Relaxed structures from a DFT study of the reaction O-H* + AlMe2(OiPr) → O-AlMe(OiPr)* + CH4 (first ligand exchange) on hydroxylated wurtzite ZnO(0001), with 5.6 bridging OH per nm²

They can include metastable forms and reference structures, such as a clean host or a free molecule. Learned potentials proposed many of the starting structures, and made any amorphous part.

A slab (AlC5H25O55Zn48), relaxed in r2SCAN+rVV10 with the first 54 atoms held:
134
Lattice="11.174 0 0 -5.587 9.677 0 0 0 27.5" pbc="T T F"
H 0.863 1.576 6
H 6.45 1.576 6
H 0.863 4.802 6
H 6.45 4.801 6
H 0.863 8.027 6
H 6.45 8.027 6
O 0.86 1.577 6.964
O 6.447 1.577 6.964
O 3.672 3.197 6.997
O 9.259 3.197 6.997
O 0.86 4.803 6.964
O 6.447 4.803 6.964
O -1.915 6.423 6.997
O 3.672 6.423 6.997
O 0.86 8.028 6.964
O 6.447 8.029 6.964
O -1.915 9.648 6.997
O 3.672 9.649 6.997
Zn 4.475 1.585 7.592
Zn 10.062 1.585 7.592
Zn 1.898 3.19 7.625
Zn 7.486 3.19 7.625
Zn -1.112 4.81 7.592
Zn 4.475 4.81 7.592
Zn -3.689 6.416 7.625
Zn 1.899 6.416 7.625
Zn -1.112 8.036 7.592
Zn 4.475 8.036 7.592
Zn -3.689 9.642 7.625
Zn 1.898 9.642 7.625
O 4.606 1.587 9.586
O 10.193 1.587 9.586
O 1.751 3.179 9.559
O 7.339 3.179 9.559
O -0.981 4.812 9.586
O 4.606 4.812 9.586
O 1.752 6.405 9.559
O 7.339 6.405 9.559
O -0.981 8.038 9.586
O 4.606 8.038 9.586
O -3.836 9.63 9.559
O 1.751 9.63 9.559
Zn 3.638 3.2 10.166
Zn 9.225 3.2 10.166
Zn -1.949 6.425 10.166
Zn 3.638 6.425 10.166
Zn -1.949 9.651 10.166
Zn 3.638 9.651 10.166
Zn 0.864 1.565 10.272
Zn 6.451 1.565 10.272
Zn 0.864 4.791 10.272
Zn 6.451 4.79 10.272
Zn 0.864 8.016 10.272
Zn 6.451 8.016 10.272
O 3.616 3.162 12.114
O 9.198 3.227 12.138
O -1.979 6.441 12.14
O 3.583 6.392 12.133
O -2.006 9.602 12.121
O 3.582 9.648 12.131
O 0.871 1.565 12.213
O 6.49 1.609 12.228
O 0.888 4.773 12.239
O 6.467 4.828 12.225
O 6.434 8.029 12.215
O 0.879 8.033 12.259
Zn 4.559 1.534 12.672
Zn 10.14 1.588 12.689
Zn -1.022 4.84 12.735
Zn 4.555 4.779 12.7
Zn 4.533 8.022 12.697
Zn -1.034 8.039 12.802
Zn 1.819 3.144 12.91
Zn 7.389 3.233 12.92
Zn 1.778 6.395 12.926
Zn 7.379 6.449 12.918
Zn -3.814 9.629 12.927
Zn 1.781 9.668 12.935
O 4.578 1.409 14.575
O 10.084 1.607 14.616
O 4.528 4.695 14.63
O 4.422 7.989 14.624
O -1.006 4.904 14.685
O -1.008 8.032 14.752
O 1.892 3.066 14.893
O 7.42 3.327 14.938
O 7.363 6.499 14.898
O -3.878 9.61 14.889
O 7.365 0.064 14.967
O 1.767 6.327 14.956
Zn -1.838 3.252 15.333
Zn 3.693 6.322 15.335
Zn 3.704 9.657 15.335
Zn 6.327 1.712 15.429
Zn 3.792 3.031 15.37
Zn 0.794 4.62 15.415
Zn -1.922 6.466 15.436
Zn 0.847 8.035 15.436
Zn -1.993 9.622 15.44
Zn 6.293 4.905 15.466
Zn 6.197 8.036 15.542
Zn 0.677 1.527 15.557
O -0.21 3.162 16.622
O 5.259 6.32 16.653
O 5.259 9.6 16.689
O 5.258 2.816 16.761
O 4.055 0.247 17.293
H 1.83 5.06 17.332
H 7.711 5.296 17.301
O 0.424 8.145 17.344
H 4.905 2.164 17.389
O -1.63 6.201 17.436
H -0.265 8.876 17.407
H -0.183 3.344 17.565
H 5.135 6.192 17.597
H 5.119 9.582 17.639
H -2.181 9.63 17.938
C -2.799 5.685 18.092
H -3.789 7.602 18.107
C 1.385 5.414 18.275
Al -0.101 6.745 18.32
H -2.027 3.699 18.44
H 2.213 5.932 18.778
C -3.542 6.8 18.808
H 1.198 4.515 18.873
C -2.468 4.52 19.009
H 6.702 6.427 19.244
H 7.796 4.144 19.481
H -2.93 7.212 19.611
H -1.774 4.824 19.795
C -0.432 7.374 20.161
H -1.01 8.305 20.186
H 0.541 7.616 20.605
H -0.918 6.679 20.852

A slab (AlC5H25O55Zn48), relaxed in r2SCAN+rVV10 with the first 54 atoms held:
134
Lattice="11.174 0 0 -5.587 9.677 0 0 0 27.5" pbc="T T F"
H 0.863 1.576 6
H 6.45 1.576 6
H 0.863 4.802 6
H 6.45 4.801 6
H 0.863 8.027 6
H 6.45 8.027 6
O 0.86 1.577 6.964
O 6.447 1.577 6.964
O 3.672 3.197 6.997
O 9.259 3.197 6.997
O 0.86 4.803 6.964
O 6.447 4.803 6.964
O -1.915 6.423 6.997
O 3.672 6.423 6.997
O 0.86 8.028 6.964
O 6.447 8.029 6.964
O -1.915 9.648 6.997
O 3.672 9.649 6.997
Zn 4.475 1.585 7.592
Zn 10.062 1.585 7.592
Zn 1.898 3.19 7.625
Zn 7.486 3.19 7.625
Zn -1.112 4.81 7.592
Zn 4.475 4.81 7.592
Zn -3.689 6.416 7.625
Zn 1.899 6.416 7.625
Zn -1.112 8.036 7.592
Zn 4.475 8.036 7.592
Zn -3.689 9.642 7.625
Zn 1.898 9.642 7.625
O 4.606 1.587 9.586
O 10.193 1.587 9.586
O 1.751 3.179 9.559
O 7.339 3.179 9.559
O -0.981 4.812 9.586
O 4.606 4.812 9.586
O 1.752 6.405 9.559
O 7.339 6.405 9.559
O -0.981 8.038 9.586
O 4.606 8.038 9.586
O -3.836 9.63 9.559
O 1.751 9.63 9.559
Zn 3.638 3.2 10.166
Zn 9.225 3.2 10.166
Zn -1.949 6.425 10.166
Zn 3.638 6.425 10.166
Zn -1.949 9.651 10.166
Zn 3.638 9.651 10.166
Zn 0.864 1.565 10.272
Zn 6.451 1.565 10.272
Zn 0.864 4.791 10.272
Zn 6.451 4.79 10.272
Zn 0.864 8.016 10.272
Zn 6.451 8.016 10.272
O 9.221 3.268 12.147
O -1.979 6.41 12.139
O 3.599 6.384 12.123
O -2.003 9.624 12.125
O 3.589 9.658 12.125
O 0.878 1.597 12.211
O 3.595 3.14 12.152
O 0.87 4.777 12.245
O 6.447 4.801 12.207
O 0.931 8.026 12.229
O 6.432 8.029 12.203
O 6.452 1.596 12.255
Zn 10.144 1.606 12.665
Zn 4.546 4.77 12.706
Zn -0.999 8.026 12.661
Zn 4.528 8.02 12.691
Zn 4.537 1.531 12.768
Zn 7.403 3.227 12.888
Zn -0.999 4.859 12.859
Zn 1.799 6.374 12.933
Zn 7.356 6.422 12.875
Zn -3.838 9.643 12.887
Zn 1.795 9.663 12.927
Zn 1.787 3.178 12.979
O 10.078 1.62 14.578
O 4.527 4.692 14.639
O -0.904 8.037 14.577
O 4.434 8 14.612
O 4.521 1.373 14.738
O -0.977 4.991 14.849
O 7.312 6.435 14.829
O -3.906 9.633 14.843
O 7.45 3.293 14.882
O 1.835 6.334 14.92
O 7.382 0.061 14.973
O 1.833 3.119 14.981
Zn -1.826 3.271 15.329
Zn -1.991 6.586 15.339
Zn -2.035 9.451 15.321
Zn 3.737 9.669 15.319
Zn 6.365 1.703 15.391
Zn 3.741 3.068 15.359
Zn 3.733 6.336 15.352
Zn 0.887 8.008 15.351
Zn 6.295 4.832 15.52
Zn 6.22 8.018 15.517
Zn 0.643 1.545 15.558
Zn 0.836 4.727 15.745
O 5.406 3.018 16.665
O -0.346 3.076 16.682
O 5.355 6.36 16.658
O 5.301 9.618 16.672
O -2.199 8.038 16.825
O 0.389 7.736 17.232
H -0.588 7.852 17.303
H -2.89 8.039 17.494
H 3.487 7.978 17.542
H 5.347 2.905 17.617
H -0.462 3.034 17.633
H 5.174 6.427 17.599
H 5.074 9.553 17.605
H 2.074 3.23 17.676
O 1.521 5.192 17.679
H 4.084 4.64 18.121
C 2.021 4.058 18.399
Al 1.325 6.844 18.457
C 3.04 7.84 18.535
C 3.421 4.327 18.929
H 2.818 8.846 18.915
H 3.821 7.426 19.182
H 0.053 3.671 19.263
H 3.828 3.425 19.395
C 1.106 3.633 19.544
H 3.398 5.111 19.689
H 1.349 2.615 19.86
H -0.608 6.18 20.086
C 0.291 6.802 20.137
H 1.222 4.294 20.403
H -0.043 7.821 20.367
H 0.858 6.466 21.012

A slab (AlC5H25O55Zn48), relaxed in r2SCAN+rVV10 with the first 54 atoms held:
134
Lattice="11.174 0 0 -5.587 9.677 0 0 0 27.5" pbc="T T F"
H 0.863 1.576 6
H 6.45 1.576 6
H 0.863 4.802 6
H 6.45 4.801 6
H 0.863 8.027 6
H 6.45 8.027 6
O 0.86 1.577 6.964
O 6.447 1.577 6.964
O 3.672 3.197 6.997
O 9.259 3.197 6.997
O 0.86 4.803 6.964
O 6.447 4.803 6.964
O -1.915 6.423 6.997
O 3.672 6.423 6.997
O 0.86 8.028 6.964
O 6.447 8.029 6.964
O -1.915 9.648 6.997
O 3.672 9.649 6.997
Zn 4.475 1.585 7.592
Zn 10.062 1.585 7.592
Zn 1.898 3.19 7.625
Zn 7.486 3.19 7.625
Zn -1.112 4.81 7.592
Zn 4.475 4.81 7.592
Zn -3.689 6.416 7.625
Zn 1.899 6.416 7.625
Zn -1.112 8.036 7.592
Zn 4.475 8.036 7.592
Zn -3.689 9.642 7.625
Zn 1.898 9.642 7.625
O 4.606 1.587 9.586
O 10.193 1.587 9.586
O 1.751 3.179 9.559
O 7.339 3.179 9.559
O -0.981 4.812 9.586
O 4.606 4.812 9.586
O 1.752 6.405 9.559
O 7.339 6.405 9.559
O -0.981 8.038 9.586
O 4.606 8.038 9.586
O -3.836 9.63 9.559
O 1.751 9.63 9.559
Zn 3.638 3.2 10.166
Zn 9.225 3.2 10.166
Zn -1.949 6.425 10.166
Zn 3.638 6.425 10.166
Zn -1.949 9.651 10.166
Zn 3.638 9.651 10.166
Zn 0.864 1.565 10.272
Zn 6.451 1.565 10.272
Zn 0.864 4.791 10.272
Zn 6.451 4.79 10.272
Zn 0.864 8.016 10.272
Zn 6.451 8.016 10.272
O 9.225 3.266 12.145
O -1.982 6.412 12.136
O 3.607 6.389 12.124
O -2.004 9.63 12.122
O 3.589 9.66 12.133
O 0.867 1.598 12.211
O 3.597 3.14 12.153
O 0.873 4.775 12.238
O 6.448 4.8 12.207
O 0.928 8.025 12.229
O 6.431 8.026 12.202
O 6.459 1.59 12.257
Zn 10.138 1.609 12.688
Zn 4.548 4.771 12.707
Zn -1.004 8.029 12.657
Zn 4.531 8.024 12.704
Zn 4.544 1.531 12.765
Zn 7.407 3.226 12.885
Zn -0.997 4.861 12.854
Zn 1.802 6.37 12.922
Zn 7.355 6.421 12.878
Zn -3.84 9.644 12.876
Zn 1.794 9.655 12.938
Zn 1.784 3.176 12.976
O 10.064 1.638 14.609
O 4.532 4.69 14.642
O 4.448 8.007 14.629
O -0.923 8.057 14.571
O 4.538 1.378 14.738
O -0.965 5.011 14.83
O 7.311 6.436 14.834
O -3.914 9.642 14.825
O 7.459 3.294 14.873
O 1.846 6.327 14.898
O 7.377 0.031 14.998
O 1.834 3.108 14.974
Zn 3.752 3.06 15.334
Zn -1.822 3.309 15.344
Zn -1.989 6.596 15.329
Zn 0.865 7.977 15.345
Zn -2.047 9.475 15.32
Zn 3.739 9.67 15.345
Zn 6.389 1.696 15.396
Zn 3.736 6.339 15.352
Zn 0.64 1.556 15.548
Zn 6.302 4.826 15.525
Zn 6.237 8.025 15.52
Zn 0.859 4.73 15.762
O 5.468 3.005 16.673
O -0.345 3.179 16.707
O 5.351 6.344 16.668
O 5.328 9.648 16.676
O -2.255 8.086 16.819
O 0.234 7.391 17.13
H -0.699 7.684 17.266
H 3.587 4.283 17.359
H 1.859 2.493 17.541
H -2.942 8.117 17.491
H 5.421 2.881 17.625
O 1.78 5.204 17.64
H 5.203 6.329 17.618
H 3.499 7.961 17.572
H 5.095 9.627 17.609
H -0.423 3.232 17.663
C 2.81 4.35 18.137
H 2.379 9.118 18.28
C 2.293 2.95 18.431
Al 1.309 6.793 18.416
C 2.804 8.113 18.408
H 3.105 2.31 18.787
H 1.523 2.988 19.206
H 3.87 5.916 19.223
H 3.416 8.146 19.317
C 3.482 4.911 19.385
H 4.313 4.266 19.682
H -0.292 5.61 20.078
C 0.318 6.52 20.098
H 2.776 4.952 20.218
H -0.37 7.35 20.295
H 0.963 6.446 20.98

A slab (AlC5H25O55Zn48), relaxed in r2SCAN+rVV10 with the first 54 atoms held:
134
Lattice="11.174 0 0 -5.587 9.677 0 0 0 27.5" pbc="T T F"
H 0.863 1.576 6
H 6.45 1.576 6
H 0.863 4.802 6
H 6.45 4.802 6
H 0.863 8.027 6
H 6.45 8.027 6
O 0.86 1.577 6.964
O 6.447 1.577 6.964
O 3.672 3.197 6.997
O 9.259 3.197 6.997
O 0.86 4.803 6.964
O 6.447 4.803 6.964
O -1.915 6.423 6.997
O 3.672 6.423 6.997
O 0.86 8.028 6.964
O 6.447 8.029 6.964
O -1.915 9.648 6.997
O 3.672 9.648 6.997
Zn 4.475 1.585 7.592
Zn 10.062 1.585 7.592
Zn 1.898 3.19 7.626
Zn 7.486 3.19 7.626
Zn -1.112 4.81 7.592
Zn 4.475 4.81 7.592
Zn -3.688 6.416 7.626
Zn 1.898 6.416 7.626
Zn -1.112 8.036 7.592
Zn 4.475 8.036 7.592
Zn -3.688 9.642 7.626
Zn 1.898 9.642 7.626
O 4.606 1.587 9.586
O 10.193 1.587 9.586
O 1.752 3.179 9.559
O 7.339 3.179 9.559
O -0.981 4.812 9.586
O 4.606 4.812 9.586
O 1.752 6.405 9.559
O 7.339 6.405 9.559
O -0.981 8.038 9.586
O 4.606 8.038 9.586
O -3.836 9.63 9.559
O 1.752 9.63 9.559
Zn 3.638 3.2 10.166
Zn 9.225 3.2 10.166
Zn -1.949 6.425 10.166
Zn 3.638 6.425 10.166
Zn -1.949 9.651 10.166
Zn 3.638 9.651 10.166
Zn 0.864 1.565 10.272
Zn 6.451 1.565 10.272
Zn 0.864 4.791 10.272
Zn 6.451 4.79 10.272
Zn 0.864 8.016 10.272
Zn 6.451 8.016 10.272
O 9.173 -0.001 12.146
O 3.577 3.205 12.111
O -1.981 6.393 12.144
O 3.604 6.434 12.113
O -1.995 9.654 12.104
O 0.852 1.535 12.234
O 6.487 1.581 12.228
O 9.18 3.225 12.154
O 6.476 4.794 12.232
O 0.893 8.049 12.218
O 6.474 7.984 12.22
O 0.863 4.788 12.253
Zn 4.566 1.592 12.648
Zn -1.032 8.033 12.649
Zn 10.119 1.614 12.748
Zn 4.562 4.811 12.671
Zn 4.561 8.055 12.679
Zn -1.04 4.805 12.822
Zn 1.779 3.145 12.893
Zn 1.795 6.426 12.872
Zn -3.791 9.593 12.896
Zn 7.372 3.189 12.984
Zn 7.39 6.392 12.976
Zn 1.779 9.652 12.974
O 4.502 1.631 14.552
O 4.48 4.83 14.589
O -1.04 8.093 14.557
O 4.526 8.089 14.602
O 10.104 1.685 14.704
O -0.995 4.824 14.804
O 1.76 3.057 14.904
O 1.817 6.454 14.866
O -3.76 9.529 14.881
O 7.348 3.187 14.98
O 7.426 6.381 14.975
O 1.766 9.645 15.002
Zn 3.718 0.009 15.312
Zn 3.675 3.21 15.322
Zn 3.718 6.464 15.302
Zn 9.285 0.011 15.351
Zn 0.734 1.396 15.418
Zn 0.899 4.772 15.355
Zn -1.831 6.51 15.415
Zn 9.244 3.249 15.509
Zn 0.703 8.006 15.462
Zn 6.181 1.588 15.577
Zn 6.221 4.803 15.556
Zn 6.272 7.976 15.563
O 5.318 9.639 16.648
O 5.176 3.258 16.696
O 5.275 6.437 16.668
O 5.053 0.213 16.808
O -0.468 6.987 16.888
H 7.701 1.643 17.143
H 2.091 1.608 17.182
O 0.957 4.847 17.322
H 0.454 5.695 17.432
H -0.727 7.765 17.4
O -1.3 3.092 17.507
H 7.491 4.299 17.479
H 10.903 0.176 17.585
H 4.739 0.717 17.567
H 5.016 3.364 17.637
H 5.147 6.474 17.619
C 1.71 2.017 18.129
C 8.059 1.637 18.178
H 8.705 0.764 18.294
Al 0.342 3.472 18.263
C 8.812 2.919 18.466
C 7.938 4.158 18.468
H 2.589 2.493 18.589
H -2.639 5.04 18.705
H 1.479 1.15 18.758
H 7.192 1.518 18.83
H 7.124 4.073 19.193
H 9.265 2.828 19.459
C 0.13 4.001 20.153
H -0.638 4.765 20.32
H 1.075 4.44 20.493
H -0.088 3.178 20.842

A slab (H12O54Zn48), relaxed in r2SCAN+rVV10 with the first 54 atoms held:
114
Lattice="11.174 0 0 -5.587 9.677 0 0 0 27.5" pbc="T T F"
H 0.863 1.576 6
H 6.45 1.576 6
H 0.863 4.802 6
H 6.45 4.802 6
H 0.863 8.027 6
H 6.45 8.027 6
O 0.86 1.577 6.964
O 6.447 1.577 6.964
O 3.672 3.197 6.997
O 9.259 3.197 6.997
O 0.86 4.803 6.964
O 6.447 4.803 6.964
O -1.915 6.423 6.997
O 3.672 6.423 6.997
O 0.86 8.028 6.964
O 6.447 8.029 6.964
O -1.915 9.648 6.997
O 3.672 9.648 6.997
Zn 4.475 1.585 7.592
Zn 10.062 1.585 7.592
Zn 1.898 3.19 7.626
Zn 7.486 3.19 7.626
Zn -1.112 4.81 7.592
Zn 4.475 4.81 7.592
Zn -3.688 6.416 7.626
Zn 1.898 6.416 7.626
Zn -1.112 8.036 7.592
Zn 4.475 8.036 7.592
Zn -3.688 9.642 7.626
Zn 1.898 9.642 7.626
O 4.606 1.587 9.586
O 10.193 1.587 9.586
O 1.752 3.179 9.559
O 7.339 3.179 9.559
O -0.981 4.812 9.586
O 4.606 4.812 9.586
O 1.752 6.405 9.559
O 7.339 6.405 9.559
O -0.981 8.038 9.586
O 4.606 8.038 9.586
O -3.836 9.63 9.559
O 1.752 9.63 9.559
Zn 3.638 3.2 10.166
Zn 9.225 3.2 10.166
Zn -1.949 6.425 10.166
Zn 3.638 6.425 10.166
Zn -1.949 9.651 10.166
Zn 3.638 9.651 10.166
Zn 0.864 1.565 10.272
Zn 6.451 1.565 10.272
Zn 0.864 4.791 10.272
Zn 6.451 4.79 10.272
Zn 0.864 8.016 10.272
Zn 6.451 8.016 10.272
O 3.604 3.153 12.136
O 9.18 3.237 12.146
O -2.007 6.434 12.121
O -1.98 9.626 12.116
O 3.639 9.659 12.128
O 0.883 1.57 12.213
O 6.459 1.588 12.231
O 6.436 4.753 12.207
O 3.583 6.426 12.152
O 0.914 8.026 12.239
O 6.452 8.031 12.197
O 0.873 4.804 12.267
Zn 10.152 1.618 12.693
Zn 4.539 4.792 12.695
Zn -1.016 8.031 12.697
Zn 4.573 8.033 12.749
Zn 4.555 1.536 12.763
Zn -1.051 4.85 12.751
Zn 1.797 3.161 12.909
Zn 7.319 6.395 12.855
Zn -3.79 9.62 12.916
Zn 1.825 9.674 12.881
Zn 7.372 3.188 12.973
Zn 1.788 6.413 12.973
O 10.153 1.71 14.625
O 4.441 4.763 14.621
O -0.941 7.976 14.622
O 4.516 1.434 14.7
O -1.085 4.987 14.713
O 4.581 8.043 14.681
O 7.223 6.317 14.784
O 7.51 0.052 14.862
O 1.808 3.131 14.923
O -3.784 9.628 14.855
O 7.398 3.185 14.977
O 1.763 6.413 15.082
Zn 9.41 0.033 15.301
Zn 3.727 3.097 15.312
Zn -2.1 6.555 15.285
Zn -1.864 3.297 15.365
Zn 0.732 4.713 15.421
Zn 3.751 6.429 15.352
Zn 0.834 8.174 15.371
Zn 0.748 1.507 15.471
Zn 6.214 4.772 15.541
Zn -1.902 9.471 15.505
Zn 6.296 1.56 15.579
Zn 6.404 7.995 15.696
O 10.942 0.087 16.702
O 5.283 3.152 16.698
O -0.298 3.458 16.74
O 5.293 6.371 16.73
O -2.79 7.891 16.71
O -0.025 9.539 16.715
H 10.804 0.257 17.637
H 5.16 3.173 17.65
H -0.421 3.635 17.676
H 5.166 6.325 17.681
H -2.642 7.799 17.655
H -0.021 9.468 17.673

A slab (AlC4H21O55Zn48), relaxed in r2SCAN+rVV10 with the first 54 atoms held:
129
Lattice="11.174 0 0 -5.587 9.677 0 0 0 27.5" pbc="T T F"
H 0.863 1.576 6
H 6.45 1.576 6
H 0.863 4.802 6
H 6.45 4.801 6
H 0.863 8.027 6
H 6.45 8.027 6
O 0.86 1.577 6.964
O 6.447 1.577 6.964
O 3.672 3.197 6.997
O 9.259 3.197 6.997
O 0.86 4.803 6.964
O 6.447 4.803 6.964
O -1.915 6.423 6.997
O 3.672 6.423 6.997
O 0.86 8.028 6.964
O 6.447 8.029 6.964
O -1.915 9.648 6.997
O 3.672 9.649 6.997
Zn 4.475 1.585 7.592
Zn 10.062 1.585 7.592
Zn 1.898 3.19 7.625
Zn 7.486 3.19 7.625
Zn -1.112 4.81 7.592
Zn 4.475 4.81 7.592
Zn -3.689 6.416 7.625
Zn 1.899 6.416 7.625
Zn -1.112 8.036 7.592
Zn 4.475 8.036 7.592
Zn -3.689 9.642 7.625
Zn 1.898 9.642 7.625
O 4.606 1.587 9.586
O 10.193 1.587 9.586
O 1.751 3.179 9.559
O 7.339 3.179 9.559
O -0.981 4.812 9.586
O 4.606 4.812 9.586
O 1.752 6.405 9.559
O 7.339 6.405 9.559
O -0.981 8.038 9.586
O 4.606 8.038 9.586
O -3.836 9.63 9.559
O 1.751 9.63 9.559
Zn 3.638 3.2 10.166
Zn 9.225 3.2 10.166
Zn -1.949 6.425 10.166
Zn 3.638 6.425 10.166
Zn -1.949 9.651 10.166
Zn 3.638 9.651 10.166
Zn 0.864 1.565 10.272
Zn 6.451 1.565 10.272
Zn 0.864 4.791 10.272
Zn 6.451 4.79 10.272
Zn 0.864 8.016 10.272
Zn 6.451 8.016 10.272
O 3.589 3.171 12.127
O 9.177 3.219 12.138
O 3.599 6.39 12.149
O -1.979 6.455 12.116
O -1.982 9.602 12.1
O 0.867 1.57 12.234
O 6.486 1.606 12.229
O 0.893 4.769 12.24
O 6.449 4.801 12.231
O 0.92 8.03 12.248
O 6.411 8.024 12.199
O 3.597 9.672 12.15
Zn 4.554 1.546 12.67
Zn 10.134 1.614 12.733
Zn -1.031 4.839 12.689
Zn 4.545 4.767 12.741
Zn 4.523 8.031 12.724
Zn -1 8.041 12.762
Zn 1.787 6.387 12.936
Zn 7.371 6.439 12.859
Zn -3.788 9.604 12.864
Zn 1.785 9.676 12.944
Zn 1.806 3.153 12.952
Zn 7.38 3.217 12.957
O 4.532 1.428 14.56
O -1.045 4.942 14.608
O 10.109 1.702 14.691
O 4.51 4.668 14.69
O -0.925 8.034 14.688
O 4.424 8.027 14.664
O 7.35 6.495 14.814
O -3.814 9.535 14.81
O 7.384 0.086 14.977
O 1.809 3.07 14.992
O 7.386 3.303 14.987
O 1.795 6.307 14.969
Zn 9.306 0.037 15.358
Zn 0.763 1.423 15.382
Zn 3.757 3.007 15.442
Zn -1.858 3.346 15.408
Zn 0.723 4.688 15.443
Zn 6.325 4.925 15.429
Zn 3.725 6.334 15.351
Zn -1.95 6.515 15.351
Zn 0.862 8.045 15.426
Zn 6.268 1.679 15.491
Zn 6.239 8.027 15.537
Zn -1.938 9.595 15.476
O 10.933 0.037 16.657
O 5.363 6.348 16.65
O 5.107 2.576 16.875
O -0.526 3.898 16.875
H 2.874 7.83 17.25
H 4.745 1.797 17.348
O -1.607 6.635 17.293
O -1.546 9.533 17.295
O 0.842 8.001 17.403
H 10.914 0.04 17.618
H -0.229 3.312 17.577
H -1.253 5.77 17.556
H 5.32 6.239 17.605
H 1.952 5.595 17.767
C 2.092 7.738 18.029
Al -0.882 8.145 18.048
C 2.139 6.317 18.568
H 7.918 0.106 18.667
H 3.112 6.092 19.011
C 2.393 8.779 19.093
H 1.374 6.179 19.334
H 3.395 8.631 19.504
H 1.674 8.709 19.91
C -0.987 8.008 20.007
H -2.034 7.874 20.301
H -0.435 7.172 20.449
H -0.643 8.919 20.505

A slab (AlC4H21O55Zn48), relaxed in r2SCAN+rVV10 with the first 54 atoms held:
129
Lattice="11.174 0 0 -5.587 9.677 0 0 0 27.5" pbc="T T F"
H 0.863 1.576 6
H 6.45 1.576 6
H 0.863 4.802 6
H 6.45 4.801 6
H 0.863 8.027 6
H 6.45 8.027 6
O 0.86 1.577 6.964
O 6.447 1.577 6.964
O 3.672 3.197 6.997
O 9.259 3.197 6.997
O 0.86 4.803 6.964
O 6.447 4.803 6.964
O -1.915 6.423 6.997
O 3.672 6.423 6.997
O 0.86 8.028 6.964
O 6.447 8.029 6.964
O -1.915 9.648 6.997
O 3.672 9.649 6.997
Zn 4.475 1.585 7.592
Zn 10.062 1.585 7.592
Zn 1.898 3.19 7.625
Zn 7.486 3.19 7.625
Zn -1.112 4.81 7.592
Zn 4.475 4.81 7.592
Zn -3.689 6.416 7.625
Zn 1.899 6.416 7.625
Zn -1.112 8.036 7.592
Zn 4.475 8.036 7.592
Zn -3.689 9.642 7.625
Zn 1.898 9.642 7.625
O 4.606 1.587 9.586
O 10.193 1.587 9.586
O 1.751 3.179 9.559
O 7.339 3.179 9.559
O -0.981 4.812 9.586
O 4.606 4.812 9.586
O 1.752 6.405 9.559
O 7.339 6.405 9.559
O -0.981 8.038 9.586
O 4.606 8.038 9.586
O -3.836 9.63 9.559
O 1.751 9.63 9.559
Zn 3.638 3.2 10.166
Zn 9.225 3.2 10.166
Zn -1.949 6.425 10.166
Zn 3.638 6.425 10.166
Zn -1.949 9.651 10.166
Zn 3.638 9.651 10.166
Zn 0.864 1.565 10.272
Zn 6.451 1.565 10.272
Zn 0.864 4.791 10.272
Zn 6.451 4.79 10.272
Zn 0.864 8.016 10.272
Zn 6.451 8.016 10.272
O 3.601 3.16 12.122
O -1.963 6.447 12.116
O -2.002 9.618 12.12
O 0.853 1.582 12.209
O 6.506 1.577 12.241
O 9.208 3.243 12.155
O 6.437 4.77 12.206
O 3.596 6.411 12.155
O 6.415 8.048 12.177
O 3.598 9.64 12.155
O 0.88 4.792 12.263
O 0.908 8.024 12.256
Zn 4.571 1.542 12.665
Zn 10.132 1.59 12.718
Zn 4.535 4.782 12.708
Zn -1.031 4.864 12.775
Zn 7.352 6.44 12.776
Zn -1.012 8.045 12.759
Zn 4.559 8.026 12.796
Zn 1.801 3.146 12.914
Zn 7.396 3.212 12.919
Zn -3.837 9.626 12.895
Zn 1.797 6.402 12.963
Zn 1.804 9.639 12.974
O 4.607 1.457 14.583
O 10.074 1.642 14.655
O 4.494 4.688 14.651
O -1.051 5.001 14.744
O 7.279 6.426 14.673
O 4.548 7.997 14.723
O -0.964 8.07 14.694
O -3.883 9.639 14.825
O 1.851 3.082 14.911
O 7.4 0.006 15.039
O 7.418 3.288 14.96
O 1.804 6.337 15.029
Zn 6.318 4.912 15.349
Zn -2.017 9.623 15.303
Zn 6.365 1.667 15.412
Zn 3.76 3.036 15.353
Zn -1.83 3.299 15.351
Zn 0.777 4.663 15.412
Zn 3.776 6.362 15.364
Zn -2.071 6.552 15.397
Zn 3.795 9.638 15.375
Zn 0.794 8.012 15.5
Zn 0.69 1.513 15.559
Zn 6.52 7.977 15.809
O -0.222 3.304 16.678
O 5.37 6.225 16.697
O 5.368 9.672 16.738
O 5.164 2.597 16.83
O -2.82 7.528 16.89
O 3.755 0.339 17.259
H 2.823 7.954 17.28
H 4.334 1.115 17.388
O 0.081 7.899 17.421
H 5.467 3.227 17.491
H -0.28 3.404 17.632
H 1.695 5.715 17.61
H 10.869 0.102 17.69
H 5.363 6.168 17.656
Al -1.67 8.357 17.894
H 2.163 9.397 18.079
C 2.339 8.324 18.193
C 1.033 7.59 18.446
C 1.239 6.087 18.536
H 0.281 5.585 18.679
H 3.041 8.169 19.015
H 1.899 5.824 19.366
H 0.625 7.939 19.401
C -1.858 8.208 19.845
H -2.903 8.388 20.118
H -1.604 7.218 20.238
H -1.262 8.937 20.405
